| Crystal | Space group | System | Functional | Remark | Result |
|---|---|---|---|---|---|
| MgCdSnGeO6 | R3 | - | PBEsol | - | orientationally averaged effective hole mass (harmonic average) 1.947 mₑ; VRH shear modulus G 87.23 GPa; modulus of elasticity (Hill average) 224.9 GPa; elastic constant C11 319.9 GPa; elastic constant C12 135.2 GPa; elastic constant C13 110.6 GPa |
| LuSc3Au4Sn4 | No. 215 | - | PET-OMAD-S (machine-learned potential) | - | E_f -0.82 eV atom⁻¹ |
| ZrMoN2 | P-6m2 | - | PBEsol | - | DOS near E_F (about ±0.4 eV) 0.514 states/eV per atom |
| NaLiGa2S4 | No. 82 | - | PET-MAD-S 1.6 (machine-learned potential) | doubtful: the cell and its end members may not have kept one structure | energy relative to the composition-weighted average of NaGaS2 and LiGaS2 in their I-42d forms 20.10 meV/atom |
| YInN2 | No. 166 | - | PET-OMAD-S (machine-learned potential) | - | E_f -0.88 eV atom⁻¹ |
| TaMoS4 | No. 187 | - | PBE+D3(BJ) | - | bulk modulus B 61 GPa |
| MnFe2Co4Ni5 | No. 47 | - | PET-OMat-S (machine-learned potential) | - | bulk modulus B 169 GPa |
| eta-AuSn4 | No. 68 | - | r2SCAN | - | DOS near E_F (about ±0.2 eV) 0.401 states/eV per atom |
| anatase-type zirconia | - | (001) facet, 8.0 Å slab | PBE | - | ionisation energy 5.94 eV |
| In4Al3GaO12 | No. 146 | - | MACE-MPA-0 (machine-learned potential) | - | average volume per atom 10.8 Å^3/atom |
| ZrTi2N3 | No. 164 | (10-10) facet, 5.3 Å slab | PBEsol | - | specific surface energy 2.98 J m-2 |
| Pt7PdGeSi7 | No. 6 | neutral platinum-site vacancy (site 5 of 7), relative to the pure elements, supercell of 32 atoms | PET-OMAD-S (machine-learned potential) | - | defect formation energy 1.87 eV |